Simulation summary

| Crystal | Space group | System | Functional | Result |
|---|---|---|---|---|
| TaGeSi | F222, No. 22 | - | TM | volume 15.1 A^3/atom |
| ZrSiC$_{2}$ | P6$_{3}$mc, No. 186 | - | DFT-PBEsol | effective mass of electrons 0.21 m_e |
| ZnAl$_{2}$Se$_{2}$S$_{2}$ | P2, No. 3 | - | LDA+U | mixing enthalpy with respect to P$\bar{4}$2m ZnAl$_{2}$Se$_{4}$ and P$\bar{4}$2m ZnAl$_{2}$S$_{4}$ 6.514 meV per atom |
| indium gold iodide InAuI$_{2}$ | C2/m, No. 12 | ε_[100] = +1%, uniaxial | MACE-MPA-0 (machine-learned potential) | strain energy 0.043 meV per atom; uniaxial stress (tension positive) 0.033 GPa |